{"formula": "atomic F adsorbed on TiN(111), with a full layer of F in the places of the next N", "case": "coverage 1.08 per nm²", "xc": "RPBE", "remark": "an idealized termination; a bond of the surface opens", "shortest bond from adsorbate F to surface Ti [Å]": 2.03}
{"formula": "CHF3 adsorbed at the bare (101) facet of anatase-phase TiO2", "case": "molecularly adsorbed at 0.86 per nm²", "xc": "r²SCAN+rVV10", "shortest bond from adsorbate F to surface Ti [Å]": 2.37, "largest change in d(C–F) from the free to the adsorbed molecule [Å]": 0.050, "largest change in d(C–H) from the free to the adsorbed molecule [Å]": -0.003}
{"formula": "atomic F adsorbed on bare C54-TiSi2(001)", "case": "coverage 0.64 per nm²", "xc": "optB88-vdW", "remark": "the thin slab distorts; the surface is metastable, as it has a lower form", "shortest bond from adsorbate F to surface Ti [Å]": 1.82}